Simulation summary

Task: estimate the r²SCAN result for interstitial fluorine (Fᵢ) diffusion in TiRu (Pm-3m) (at the top of the highest barrier on the 3D diffusion pathway, 2 Ti and 3 Ru neighboring F).
Answer: net Bader charge of fluorine -0.82 e and V_Bader(F) 7.6 Å³